Computed values

We ran HSE06 at r²SCAN's lattice on C on O's site next to Zr on Hf's site in monoclinic HfO2 [P21/c] (charge +4, at a 3-fold site of O, C1 symmetry, local vibrational mode: the 2nd highest of 3, mainly a stretch of O-C) (remark: its lab check passed, but had no case like this) and found that its harmonic wavenumber ν̃ is 1250 1/cm.